DFT results

With r²SCAN+rVV10, we obtain for PbHfS3 [Pnma] a one-dimensional rms displacement of Pb atoms at 298 K of 0.137 angstrom, a one-dimensional rms displacement of Hf atoms at 298 K of 0.096 angstrom and a one-dimensional rms displacement of S atoms at 298 K of 0.099 angstrom.

With HSE06 with spin–orbit coupling, we obtain for electrons in LiLaO2 [P21/c] a thermoelectric power at 600 K and a carrier density of 1e+18 cm⁻³ of -692 uV/K, a thermoelectric power at 600 K and a carrier density of 1e+19 cm⁻³ of -494 uV/K, a thermoelectric power at 600 K and a carrier density of 1e+20 cm⁻³ of -300 uV/K and a thermoelectric power at 600 K and a carrier density of 1e+21 cm⁻³ of -129 uV/K.